Simulation summary

At the DFT-HSE06 level, Rb_Ba (site 1 of 2) in Ba2PtCu (space group R3m) (1 in 14) shows a density of states within about 0.4 eV of the Fermi level of 0.564 states/eV per atom.

According to HSE12s, YRu6P4 (space group P-6m2) has a density of states within about 0.4 eV of the Fermi level of 0.315 states/eV per atom.

At the HSE06+D3(BJ) level, As_S (site 6 of 8) in Ta2WMoS8 (space group P3m1) (1 in 32) shows a density of states within about 0.4 eV of the Fermi level of 0.336 states/eV per atom.

At the HSE12s level, Ir_Hf in Hf2Ge (space group I4/mcm) (1 in 16) shows a density of states within about 0.4 eV of the Fermi level of 0.406 states/eV per atom.

According to r²SCAN-L, Hg_Au in LaAuGa2Al4 (space group P4/mmm) (25% Hg) has a density of states within about 0.4 eV of the Fermi level of 0.269 states/eV per atom.

According to DFT-r2SCAN, Sr2IrPt3Al4 (space group C222) has a density of states within about 0.4 eV of the Fermi level of 0.428 states/eV per atom.

According to DFT-r2SCAN, Cd_Au in CaAuZn3 (space group C2/c) (1 in 6) has a density of states within about 0.4 eV of the Fermi level of 0.426 states/eV per atom.

According to OFR2, SrMo31 (space group Fm-3m) has a density of states within about 0.4 eV of the Fermi level of 0.616 states/eV per atom.

According to DFT-PBEsol, Y_Ta⁰ in Y2Ta2C3 (space group P-1) (35-atom cell) has a density of states within about 0.4 eV of the Fermi level of 0.439 states/eV per atom.

According to DFT-PBEsol, a neutral Nb-on-Ta antisite (site 1 of 2) in HfTa2Nb5N8 (space group P1) (32-atom cell) has a density of states within about 0.4 eV of the Fermi level of 0.258 states/eV per atom.

According to r²SCAN+rVV10, Mo2Sn2Se7S (space group Pm) has a density of states within about 0.4 eV of the Fermi level of 0.422 states/eV per atom and an energy of mixing from MoSnS4 and MoSnSe4 in the Pmmn structure of 1.721 meV/atom.

At the r²SCAN+SOC level, Si2CGe (space group Pmc21) shows a density of states within about 0.4 eV of the Fermi level of 0.067 states/eV per atom.

At the DFT-r2SCAN level, Ni_Ir⁰ (next to 10 Ir and 2 Ni) in Ir3Ni (space group Pmmm) (32-atom cell) shows a density of states within about 0.4 eV of the Fermi level of 1.166 states/eV per atom.

According to vdW-DF3-opt1, CuO (cupric oxide) (space group P42/mmc) has a density of states within about 0.4 eV of the Fermi level of 0.570 states/eV per atom.

According to r²SCAN+rVV10+SOC, Va_Ge⁰ in Sc4GeS2 (space group P21/m) (28-atom cell) has a density of states within about 0.4 eV of the Fermi level of 0.634 states/eV per atom.

According to DFT-HSE06, Sc_Pt in Cu3Au-type TiPt3 (8.33% Sc) (remark: doubtful) has a density of states within about 0.4 eV of the Fermi level of 0.547 states/eV per atom.

According to rVV10, ordered NbSe1.75S0.25 (space group P3m1) has a density of states within about 0.4 eV of the Fermi level of 0.580 states/eV per atom and an energy of mixing from NbSe2 and NbS2 in the P-3m1 structure of 0.540 meV/atom.

At the DFT-r2SCAN level, Cu substituting for Nb in NbO (space group Pm-3m) (1 in 12) shows a density of states within about 0.4 eV of the Fermi level of 0.378 states/eV per atom.

At the HISS level, Sn substituting for Sb (next to 2 Ga and 2 In) in InGa4P2Sb3 (space group Cm) (1 in 9) shows a density of states within about 0.4 eV of the Fermi level of 0.050 states/eV per atom.

According to HSEsol, Va_Sb⁰ in Ba3Sr2Sb3 (space group P63/mcm) (32-atom cell) has a density of states within about 0.4 eV of the Fermi level of 0.412 states/eV per atom.

According to DFT-HSE06, Pb_Ge (next to 2 Ge, 4 Mo and 5 Ti) in Ti4Mo2Ge5 (space group C2/c) (1 in 20) has a density of states within about 0.4 eV of the Fermi level of 0.425 states/eV per atom.

According to DFT-HSE06, Ir_Mn (next to 3 Al and 9 Mn) in γ2-Mn5Al8 (1 in 10) has a density of states within about 0.4 eV of the Fermi level of 0.341 states/eV per atom, a spin polarisation near the Fermi level of -10.99 %, a net spin moment of the cell of 35.04 μB and a largest spin moment on one atom of 4.107 μB.

According to DFT-r2SCAN, Zn_Fe in FeCoPdNi (space group P4mm) (1 in 8) has a density of states within about 0.4 eV of the Fermi level of 0.701 states/eV per atom, a spin polarisation near the Fermi level of -58.82 %, a net spin moment of the cell of 45.09 μB and a largest spin moment on one atom of 3.148 μB.

According to DFT-HSE06, Ir_Cu in Cu2Al3 (space group P-3m1) (1 in 12) has a density of states within about 0.4 eV of the Fermi level of 0.219 states/eV per atom.